Computed values

HSE06 predicts that tetragonal LaYBi(100) surface (P4/nmm) (6.9-Å-thick slab) has a density of states N(E) averaged over approximately EF ± 0.2 eV of 1.053 states/eV per atom.